Simulation summary

- clean (100)-oriented TiN surface, H2 adsorbed on a full inhibitor layer of trimethoxy(phenyl)silane (bound by SiPh(OMe)3 → SiC8H11O2* + CH3O*; 1.1 per nm²), 1.78 nm² cell: rev-vdW-DF2//r2SCAN+rVV10 (remark: r2SCAN+rVV10 missed its lab check on layers' densities and losses) non-dissociative adsorption energy (negative if bound) -0.13 eV